Computed values

When a vacancy of Si next to interstitial H in zinc-blende SiGe (F-43m) (an ordered alloy, charge -1, spin 1, about C3v symmetry, nucleus: Si with 4 Ge at 2.40 to 2.41 Å, 6.19 Å from the atom with the most spin, mean of 6 alike) is calculated with HSE06 (remark: the isotropic part lacks core polarization), the ²⁹Si principal hyperfine coupling constant (smallest in magnitude) is -3.74 MHz, the ²⁹Si principal hyperfine coupling constant (intermediate in magnitude) is -3.89 MHz and the largest-magnitude principal component of A(²⁹Si) is -7.15 MHz.
When P at an interstitial site in diamond (C) is calculated with DD-RSH-CAM (remark: a lower state may be missing; a charge may not be stable; a further charge may be stable; this method missed its lab check), the maximum stable charge state, q_max is 1 e.
When BH3 on α-quartz SiO2(0001) with 9.7 geminal silanols per nm² (non-dissociative adsorption, θ = 0.70 nm⁻²) is calculated with HSE06-D3//r2SCAN+rVV10 (remark: the same calculation in r2SCAN+rVV10 missed its lab check), the E_ads (vs. ½ B2H6) is 0.12 eV.
When the reaction O-H* + O-Hf(NEtMe)3* → (O)2Hf(NEtMe)2* + HNEtMe (later ligand exchange; following O-H* + Hf(NEtMe)4 → O-Hf(NEtMe)3* + HNEtMe; the grafted Hf is bonded to two O and one OH of the surface) on hydroxylated monoclinic ZrO2(001), with 7.5 bridging OH per nm² (1.07 nm² cell) is calculated with r2SCAN+rVV10, the TS distance between the H and N atoms that become bonded is 1.54 angstrom, the d(O–H) at the TS (bond cleaved) is 1.09 angstrom, the d(Hf–N) at the TS (bond cleaved) is 2.20 angstrom and the lower limit of the transition-state imaginary frequency is 434 1/cm.
When polar orthorhombic (Pca21) ZrO2 with Gd on 6.25% of the cation sites and compensating vacancies on 1.56% of the O sites ((001) film at -2% biaxial strain, one quasi-random Zr30Gd2O63 cell) is calculated with r2SCAN+rVV10, the average Z*_Born(Gd) is 4.08 e, the average Z*_Born(Zr) is 5.36 e and the average Z*_Born(O) is -2.68 e.
When the reaction Ru(EtCp)2 → C14H17Ru* + H* (by C-H scission, and then H2O leaves to the gas; Ru(EtCp)2 = bis(ethylcyclopentadienyl)ruthenium) at a full inhibitor layer of acetylacetone (enol) (bound by Hacac + OH* → C5H7O2* + H2O; 2.8 per nm²), less one molecule per cell, on native cobalt oxide, modelled as wurtzite CoO(0001) with 5.7 bridging OH/nm² (lateral cell area: 1.40 nm²) is calculated with r2SCAN+rVV10 (remark: not checked against measurements), the energy of the adsorbed products relative to the separated reactants is 0.18 eV and the reaction energy between isolated reactants and isolated products is 1.14 eV.
When a Mo atom (bonded to 2 O and 2 Cl, and to 2 Cu of the surface) of intact adsorbed MoO2Cl2 on bare Cu(111) (coverage 1.14 per nm²) is calculated with RPBE ΔSCF on r2SCAN+rVV10 geometries (remark: not checked against measurements; partly dissociated, with a bond stretched by over 18%; at best metastable, as a reacted form is lower; less sure for a transition metal in a compound), the work-function-corrected Mo 3d5/2 BE shift (adsorbate-free surface Φ added) relative to Mo coordinated by 2 O and 2 Cl in gas-phase MoO2Cl2 is -5.15 eV.
We ran rev-vdW-DF2 on HfCp(NMe2)3 adsorbed on bare W(110) (non-dissociative adsorption, θ = 0.88 nm⁻²) and found that its length of the shortest adsorbate-to-surface N-W bond is 2.27 angstrom.
When interstitial H in amorphous In-Ga-Zn oxide (In:Ga:Zn = 5:1:3) (168-atom sample no. 3, Fermi level at the conduction band minimum, against ½H2) is calculated with HSE06 (relaxed in HSE06) (remark: a learned potential made the glass; not checked against measurements), the E_f at the most stable site (q = +1) is -1.35 eV and the most-stable-site formation energy (charge -1, only hydridic H counted at -1) is 1.18 eV.
We ran LDA on a 5-layer stack of MoS2 in AbA CaC AbA BcB CaC stacking (sites lettered from the bottom, anions in capitals) (remark: not checked against measurements; the LDA lacks long-range dispersion) and found that its interlayer E_bind (per interface) is 12.59 meV Å⁻².
We ran transition-state theory with Eckart tunneling on ωB97M-V//ωB97X-D3(BJ) on gas-phase silyl group transfer between Nb(CH3O)5 and Si2H6 producing Nb(CH3O)4(SiH3) and SiH3OCH3 (remark: not checked against measurements) and found that its log₁₀[k∞(100 °C)/(cm³ molec⁻¹ s⁻¹)] is -26.9, its log₁₀[k∞(200 °C)/(cm³ molec⁻¹ s⁻¹)] is -24.5, its log₁₀[k∞(300 °C)/(cm³ molec⁻¹ s⁻¹)] is -23.0 and its log₁₀[k∞(400 °C)/(cm³ molec⁻¹ s⁻¹)] is -21.8.
We ran r2SCAN+rVV10//rev-vdW-DF2 on *AlH2 → *AlH + *H on Al3Ta(110) (Al-terminated) (remark: this method puts whole depositions too far uphill) and found that its reaction energy at infinite separation of the adsorbed species is 0.78 eV.
We ran r2SCAN on Ti at the Ir(111)/β-Si3N4(0001) coincidence interface (energetically preferred site, 1.60 nm² of interface per solute atom, 25:3 surface cells matched at 30°, mismatch strain of 3.2% and 3.2% taken up by Si3N4) (remark: an idealized interface, with no sites tried inside the Si3N4) and found that its shortest Ti–N interatomic distance involving the solute is 1.93 angstrom, its shortest Ti–Ir interatomic distance involving the solute is 2.54 angstrom, its net atomic charge of the Ti solute (Bader) is 1.73 e, its Hirshfeld magnetic moment of the Ti solute is 0.00 μB and its V_Vor(Ti solute) is 14.2 Å^3.
When randomly placed V atoms on Si sites in VSi2 (P6222) (12.2 per 100 lattice sites, or 18% of the Si sites) is calculated with PBEsol, the typical spacing from one vanadium atom to the closest other vanadium atom is 2.53 angstrom, the typical nearest-neighbor distance from V to Si is 2.49 angstrom and the typical spacing from one silicon atom to the closest other silicon atom is 2.49 angstrom.
We ran PBEsol on interstitial carbon in the asymmetric Σ17 (1 -5 5)/(-7 -1 1) boundary with 61.9° misorientation in fluorite-structured CoSi2 (position 14 in the MLIP stability order of 107 sites (most stable = 1), coverage of 0.99 solute atoms per nm²) (remark: not checked against measurements) and found that its impurity segregation energy measured from its most stable position in bulk CoSi2 (negative if trapped) is -0.35 eV.
When the reaction O-H* + BuCN → O-(BuCN·H)* (BuCN = pentanenitrile) on amorphous Al2O3 surface with an OH density of 7.2 nm⁻² (lateral cell area: 1.11 nm²) is calculated with r2SCAN+rVV10 (remark: one patch of a glass that a learned potential made; the slab has a lower form), the Bader charge of the reacting C atom at the transition state is 1.07 e and the Bader charge of the reacting N atom at the transition state is -1.41 e.
We ran RPBE on r2SCAN geometries on Li diffusing by the vacancy mechanism in WC (P-6m2) (at a W lattice site with a paired W vacancy, rich limits bounded by the pure elements or by spontaneously forming vacancies, no competing compounds included) (remark: the same calculation in r2SCAN missed its lab check; diffusion in real samples may be far faster) and found that its activation energy for diffusion including vacancy formation in the tungsten-rich limit is 8.38 eV and its activation energy for diffusion including vacancy formation in the carbon-rich limit is 7.97 eV.
We ran r2SCAN+rVV10 on the reaction O-H* + MoOF4 → O-MoOF3* + HF on amorphous TiO2 surface with an OH density of 4.1 nm⁻² (lateral cell area: 1.46 nm²) (remark: this method missed its lab check on barriers; one patch of a glass that a learned potential made) and found that its reaction barrier from the adsorbed state is 0.64 eV and its saddle-point energy relative to the isolated reactants is -0.85 eV.
When gaseous GaMe(OH) (name: hydroxo(methyl)gallium) is calculated with binary-encounter-Bethe (BEB) theory on Hartree-Fock orbitals with an ωB97M-V threshold (remark: not checked against measurements), the Maxwell-averaged electron ionisation rate coefficient ⟨σv⟩ at Te = 2 eV is 3.5e-16 m³/s, the Maxwell-averaged electron ionisation rate coefficient ⟨σv⟩ at Te = 3 eV is 2.1e-15 m³/s, the Maxwell-averaged electron ionisation rate coefficient ⟨σv⟩ at Te = 5 eV is 1.1e-14 m³/s and the Maxwell-averaged electron ionisation rate coefficient ⟨σv⟩ at Te = 10 eV is 5.5e-14 m³/s.
We ran HSE06 on r2SCAN+rVV10 geometries on rock salt AlN with Gd on 16.7% of the cation sites (stress-free, one quasi-random Al40Gd8N48 cell) (remark: not checked against measurements; 4f levels left out) and found that its valence band edge relative to the wurtzite VBM, with levels aligned at the anions is 0.75 eV and its CBM offset from the wurtzite phase with alignment at the anions is -0.55 eV.
We ran HSE06-D3(BJ) on r2SCAN+rVV10 geometries on monolayer HfS2 on monolayer ZrS2 (parallel, AbC AbC → AbC BcA sliding) (site letters run upward, cations lowercase and anions uppercase, layers constrained to equal in-plane lattice constants) (remark: not checked against measurements) and found that its shift in the vacuum electrostatic potential step, Δ(V_above − V_below) is -11.1 mV and its out-of-plane 2D switchable polarisation (magnitude of ΔPz/2) is 0.049 pC/m.
When the P–Cu pair (neutral atoms, isolated) (unrestricted formalism, lowest electronic state obtained) is calculated with scalar-relativistic LDA (remark: unlike r2SCAN's), the Nα − Nβ at R = 0.8 Å is 0.00.
When the reaction Si-H* + HfCp2Me2 → Si-Hf(C5H5)2Me* + CH4 (HfCp2Me2 = bis(cyclopentadienyl)dimethylhafnium) on Si(100)-(2×1) with H-Si-Si-H surface dimers (one H per dimer atom) (in-plane cell area 1.18 nm², pressure of the gas 10 Pa) is calculated with transition-state theory on rev-vdW-DF2//r2SCAN+rVV10 (remark: this method missed its lab check on sticking probabilities), the log₁₀ of the net reaction rate per surface site (s⁻¹) at 150 °C, side reactions ignored is -7.8, the log₁₀ of the net reaction rate per surface site (s⁻¹) at 250 °C, side reactions ignored is -6.8, the log₁₀ of the net reaction rate per surface site (s⁻¹) at 350 °C, side reactions ignored is -6.0 and the log₁₀ of the net reaction rate per surface site (s⁻¹) at 450 °C, side reactions ignored is -5.5.
We ran ωB97M-V without VV10//ωB97X-D3(BJ) on gaseous BBr3(CO) (name: tribromo(carbonyl)boron) and found that its dipole moment is 2.61 D.
When a Cl atom (in Cl3Si; bonded to Si, and to Hf of the surface; one of 2 alike) of the adsorbed product of the step O-H* + SiCl4 → O-SiCl3* + HCl on hydroxylated m-HfO2(-111) slab with 2.3 singly coordinated and 2.3 bridge-bonded OH groups per nm² of surface (0.76 nm⁻² coverage) is calculated with r2SCAN ΔSCF on r2SCAN+rVV10 geometries (remark: not checked against measurements; the product may have lower forms), the Cl 2p3/2 binding energy shift relative to Cl bonded to Si in gas-phase SiCl4 is -2.31 eV, the initial-state part of BE(Cl 2p3/2) − BE(2p3/2 of Si-bonded Cl in SiCl4 gas) is -0.80 eV and the Cl 2p3/2 final-state shift (screening part only) vs. Si-bonded Cl in SiCl4(g) is -1.51 eV.
When an isolated pair of neutral Al and Rh atoms (lowest electronic state found, relative to the separate atoms) is calculated with scalar-relativistic Hartree-Fock (remark: not checked against measurements), the interaction potential at an internuclear distance of 0.5 Å is 1114.6 eV, the interaction potential at an internuclear distance of 0.6 Å is 635.0 eV, the interaction potential at an internuclear distance of 0.7 Å is 384.8 eV, the interaction potential at an internuclear distance of 0.8 Å is 242.1 eV, the interaction potential at an internuclear distance of 0.9 Å is 154.4 eV and the interaction potential at an internuclear distance of 1 Å is 97.90 eV.
When the reaction CpH* → (Cp)* + H* on Si-terminated ZrSi2(021) (axes c < a < b) is calculated with rev-vdW-DF2 (remark: not checked against measurements), the reaction energy at infinite separation of the adsorbed species is -0.04 eV.
When La,Sc-codoped m-Hf0.5Zr0.5O2 (P21/c), 3.12% La and 3.12% Sc per cation site, compensating V_O on 1.56% of O sites (zero pressure, one Hf15Zr15LaScO63 SQS) is calculated with LDA, the orientationally averaged static dielectric constant, clamped cell is 18.8, the lowest principal low-frequency permittivity at constant strain, electronic plus ionic is 15.7, the intermediate principal value of the clamped static dielectric tensor is 19.7 and the highest principal static k value at fixed strain is 21.0.
We ran RPBE//rev-vdW-DF2 on Al(CH3CH(CH2)CH3)2(EtCp) adsorbed on Al/Co-terminated CoAl(110) (remark: the same calculation in rev-vdW-DF2 missed its lab check; the program warned about an electronic state) and found that its adsorption energy ΔE_ads (exothermic negative) is -0.32 eV and its E_form (ref. Al(s), CH4(g), H2(g)) is 14.16 eV.
We ran PBEsol + spin-orbit coupling + Landauer transport on the bcc Mo(110) / 7.1 N atoms per nm² / bcc W(110) junction (listed bottom to top, strain ≤ 0.3%, close-packed rows parallel) (remark: the same calculation in r2SCAN missed its lab check on sharp joins of pure metals; an idealized interface) and found that its specific resistance is 1.11 fΩ m², its 1 − T̄ for electrons incident from the lower Mo (T̄ = mean transmission probability) is 61.1 %, its mean electron reflectance for downward incidence from the upper W is 39.5 % and its area-normalized Landauer conductance is 0.4552 ×10¹⁵ S/m².
When one Zn atom on suspended single-layer h-BN with a 21.8° tilt GB made of 5-7 rings, B-B bonded (adatom site after deposition from below) is calculated with r2SCAN+rVV10, the QTAIM charge of Zn is 0.03 e, the Hirshfeld spin moment of Zn is 0.00 μB, the net magnetic moment (spin) is 0 μB and the closest Zn–B distance is 3.38 angstrom.
We ran HISS on an interstitial O2 molecule in amorphous InGaZnO4 of low density (5.24 g/cm³) (at a site beside a void where it rests at charge 0 as a triplet O2 molecule, with O bonded to no metal, and O bonded to no metal) (remark: a learned potential made the glass; not checked against measurements, and a related check on crystals missed; one site in one model; includes a lasting rearrangement of the glass) and found that its effective U parameter (correlation energy) is 0.43 eV.